Computed values

Formula	Space group	Functional	Phonon thermal conductivity κph in the direction where it is highest, from the Boltzmann equation with r2SCAN at 300 K [W m⁻¹ K⁻¹]
Cd2Sn2AsP3	C2	r²SCAN+rVV10	12.74